Compound, Space group, Method, Result
ilmenite-type ZnGeO3, R-3, r²SCAN, elastic compliance sum S11 + S12 at 0 K 2.14 1/TPa; S13 at 0 K -0.77 1/TPa; S33 at 0 K 4.21 1/TPa
chalcopyrite ZnGeAs2, I-42d, r²SCAN, elastic compliance sum S11 + S12 at 0 K 8.89 1/TPa; S13 at 0 K -4.03 1/TPa; S33 at 0 K 12.9 1/TPa
cinnabar-type HgSe, P3221, r2SCAN+rVV10, elastic compliance sum S11 + S12 at 0 K 26.3 1/TPa; S13 at 0 K -9.66 1/TPa; S33 at 0 K 26.5 1/TPa
PRhZr, Pnma, r²SCAN, S11 at 0 K 4.73 1/TPa; S22 at 0 K 4.50 1/TPa; S33 at 0 K 3.48 1/TPa; S12 at 0 K -1.89 1/TPa; S13 at 0 K -0.96 1/TPa; S23 at 0 K -1.07 1/TPa
Ge₂LaRu₂, I4/mmm, r²SCAN, elastic compliance sum S11 + S12 at 0 K 3.89 1/TPa; S13 at 0 K -1.76 1/TPa; S33 at 0 K 7.62 1/TPa
NbMnSi, P-62m, r²SCAN, elastic compliance sum S11 + S12 at 0 K 4.33 1/TPa; S13 at 0 K -2.23 1/TPa; S33 at 0 K 6.77 1/TPa
tetragonal pentamolybdenum trisilicide, I4/mcm, r²SCAN, elastic compliance sum S11 + S12 at 0 K 1.93 1/TPa; S13 at 0 K -0.71 1/TPa; S33 at 0 K 2.96 1/TPa
BaO₆Ru₂, P-31m, r²SCAN, elastic compliance sum S11 + S12 at 0 K 4.09 1/TPa; S13 at 0 K -2.36 1/TPa; S33 at 0 K 12.5 1/TPa
aluminium nitride, -, r²SCAN, elastic compliance sum S11 + S12 at 0 K 2.08 1/TPa; S13 at 0 K -0.56 1/TPa; S33 at 0 K 2.94 1/TPa
cobalt digermanide, Cmce, r²SCAN, S11 at 0 K 5.39 1/TPa; S22 at 0 K 4.95 1/TPa; S33 at 0 K 4.92 1/TPa; S12 at 0 K -1.46 1/TPa; S13 at 0 K -1.38 1/TPa; S23 at 0 K -1.22 1/TPa
BaGa2B2O7, Cmcm, r²SCAN, S11 at 0 K 10.3 1/TPa; S22 at 0 K 7.17 1/TPa; S33 at 0 K 9.26 1/TPa; S12 at 0 K -4.03 1/TPa; S13 at 0 K -2.03 1/TPa; S23 at 0 K -1.31 1/TPa
211 MAX phase AlCTi₂, -, r²SCAN, elastic compliance sum S11 + S12 at 0 K 2.82 1/TPa; S13 at 0 K -0.60 1/TPa; S33 at 0 K 3.74 1/TPa
CaCu5-type Ni₅Y, -, r²SCAN, elastic compliance sum S11 + S12 at 0 K 3.29 1/TPa; S13 at 0 K -1.03 1/TPa; S33 at 0 K 3.83 1/TPa
La3Ta2N6, I4/mmm, r²SCAN, elastic compliance sum S11 + S12 at 0 K 2.75 1/TPa; S13 at 0 K -1.04 1/TPa; S33 at 0 K 4.59 1/TPa
YOF, Pnma, r²SCAN, S11 at 0 K 5.76 1/TPa; S22 at 0 K 6.83 1/TPa; S33 at 0 K 8.33 1/TPa; S12 at 0 K -0.97 1/TPa; S13 at 0 K -2.10 1/TPa; S23 at 0 K -3.44 1/TPa
C11b PdTi₂, -, r²SCAN, elastic compliance sum S11 + S12 at 0 K 6.56 1/TPa; S13 at 0 K -4.73 1/TPa; S33 at 0 K 12.6 1/TPa
dinickel silicide, Pnma, r²SCAN, S11 at 0 K 6.29 1/TPa; S22 at 0 K 4.00 1/TPa; S33 at 0 K 4.20 1/TPa; S12 at 0 K -1.81 1/TPa; S13 at 0 K -1.86 1/TPa; S23 at 0 K -1.13 1/TPa
LaCrO3, R-3c, r2SCAN+U, elastic compliance sum S11 + S12 at 0 K 2.72 1/TPa; S13 at 0 K -1.03 1/TPa; S33 at 0 K 4.05 1/TPa
wurtzite cadmium(II) selenide, -, r2SCAN+rVV10, elastic compliance sum S11 + S12 at 0 K 12.2 1/TPa; S13 at 0 K -5.85 1/TPa; S33 at 0 K 17.7 1/TPa
tetragonal Fe3B, I-4, r²SCAN, elastic compliance sum S11 + S12 at 0 K 2.69 1/TPa; S13 at 0 K -0.92 1/TPa; S33 at 0 K 3.52 1/TPa
CaRuO3, Pnma, r²SCAN, S11 at 0 K 5.56 1/TPa; S22 at 0 K 3.49 1/TPa; S33 at 0 K 6.21 1/TPa; S12 at 0 K -0.86 1/TPa; S13 at 0 K -3.26 1/TPa; S23 at 0 K -0.85 1/TPa
Ga₄O₉V₂, P-3c1, r2SCAN+U, elastic compliance sum S11 + S12 at 0 K 2.25 1/TPa; S13 at 0 K -0.93 1/TPa; S33 at 0 K 3.66 1/TPa
berndtite (tin(IV) sulfide), P-3m1, r2SCAN+rVV10, elastic compliance sum S11 + S12 at 0 K 6.24 1/TPa; S13 at 0 K -2.56 1/TPa; S33 at 0 K 39.5 1/TPa
Nb₃O₆Ti, R-3, r2SCAN+U, elastic compliance sum S11 + S12 at 0 K 3.70 1/TPa; S13 at 0 K -1.59 1/TPa; S33 at 0 K 5.22 1/TPa